When one impact of a neutral 5 eV O atom on uncovered Cu(111) substrate (impact along the surface normal, target point offset 0.1 Å from the highest Cu, lateral distances 0.10 Å to top Cu and 1.36 Å to subsurface Cu (2.1 Å deep), substrate temperature 0 K) is calculated with r2SCAN molecular dynamics (remark: not checked against measurements; one trajectory, not a mean), the number of target bonds broken and not re-formed is 0.00.